With HSE06-D3(BJ)//r2SCAN+rVV10, we obtain for the reaction Ru(CO)3(dmbd·H)* + H2 → Ru(CO)2(dmbd·H)(H2)* + CO on methylated amorphous SiO2 (a model of SiOCH), with 2.8 Si-CH3 and 1.4 OH per nm², carrying the product of O-H* + Ru(dmbd)(CO)3 → O-Ru(CO)3(dmbd·H)* (1.45 nm² cell) (remark: not checked against measurements; one patch of a glass that a learned potential made; the ligand could probably leave far faster unaided; the saddle may be that of another motion; the slab may have a lower form) an activation barrier (from the adsorbed state) of 1.33 eV and a transition-state energy (relative to the separated reactants) of 1.24 eV.

Calculations on NiCuSb2 (P-3m1) with PBEsol (remark: not checked against measurements) yield a Fermi surface area summed over both spins of 27.8 Å⁻², a mean Fermi velocity of 8.98 ×10⁵ m/s and a density of states at the Fermi level of 0.367 states/(eV atom).

With rev-vdW-DF2, we obtain for the reaction AlH(CH3)2* + IrCl(CO)3* → AlH(CH3)2Cl* + Ir(CO)3* on Al/Ir-terminated IrAl(110) (remark: this method puts whole depositions too far uphill; a bond is so stretched that an adsorbate may be little more than its pieces) a reaction energy (each species adsorbed separately) of -0.82 eV.

With r2SCAN, we obtain for an O atom (bonded to 2 In, 1 Ga and 1 Zn; 2.74 Å from the defect) at an O vacancy holding two H (charge 0; as two H on metals; the missing O was bonded to 3 In; nearest metals In at 2.1 Å, In at 2.1 Å, In at 2.1 Å, Ga at 3.2 Å and Zn at 3.7 Å) in amorphous InGaZnO_x (In/Ga/Zn molar ratio 1/2/1) (remark: not checked against measurements; a learned potential made the glass; with the core hole its sign may differ) an initial-state O 1s binding-energy shift (relative to its element's mean in the defect-free film) of -0.27 eV and an initial-state O 1s binding-energy shift (relative to the same atom without the defect) of -0.18 eV.

With transition-state theory on HSE06-D3(BJ)//r2SCAN+rVV10, we obtain for the reaction [C4H12NSi]* + Ru(tmm)(CO)3 → [C4H12NSi]Ru(tmm)(CO)2* + CO (Ru(tmm)(CO)3 = tricarbonyl(trimethylenemethane)ruthenium) at a full inhibitor layer of bis(dimethylamino)dimethylsilane (bound by SiMe2(NMe2)2 + H* → SiC4H12N* + C2H7N; 3.1 per nm²) on amorphous Ta2O5 with 4.7×10¹⁴ OH/cm² (1.27 nm² supercell, gas pressure 10 Pa) (remark: not checked against measurements; an unconfirmed saddle; one patch of a glass that a learned potential made; the slab has a lower form; with estimated vibrations) a Arrhenius activation energy of the reaction from the adsorbed state (250 °C) of 1.86 eV, a log10 of the rate constant of the reaction from the adsorbed state in s⁻¹ (250 °C) of -5.0, a log10 of the reverse rate constant in s⁻¹ (250 °C) of 7.4 and a log10 of the reaction probability per collision (250 °C) of -19.4.

With HSE06, we obtain for V_In near the a-HfO2/a-In3GaZn2O8 interface (3.2 Å deep in a-In3GaZn2O8, measured from interface 1) (remark: one site in one model; the glass itself may hold the carrier; this method missed its lab check) a transition level above valence band of amorphous In3GaZn2O8 (-1/-3) of 1.74 eV.

With transition-state theory on r2SCAN+rVV10, we obtain for the reaction C3H9OSi* + H2 → C3H10OSi + H* at a full inhibitor layer of hexamethyldisilazane (bound by SiMe3(NHSiMe3) + H* → SiC3H9* + SiC3H11N; 2.7 per nm²) on amorphous Al2O3 with 7.2×10¹⁴ OH/cm² (1.11 nm² supercell, gas pressure 10 Pa) (remark: this method missed its lab check on layers' densities and losses; one patch of a glass that a learned potential made; the slab has a lower form) a log10 of the rate constant of desorption of the gaseous product in s⁻¹ (250 °C) of 7.3 and a log10 of the reaction probability per collision (250 °C) of -19.4.

Calculations on V_O with added S near the a-Al2O3/a-InGaZnO4 interface (0.4 Å deep in a-Al2O3, measured from interface 2) with HSE06 (remark: one site in one model; includes a wider rearrangement of the stack; an unsure charge correction; a lower structure may be missing; its depth differs with its charge; not checked against measurements) yield a binding energy (positive if bound) relative to a free S atom (Fermi level at the VBM of amorphous InGaZnO4) of 5.17 eV.